Calculated properties

HgAg$_{2}$GeS$_{4}$ (space group I$\bar{4}$2m) | DFT (r2SCAN) | rms displacement at 298 K (S, c): 0.133 Å | rms displacement at 298 K (S, perpendicular to c): 0.138 Å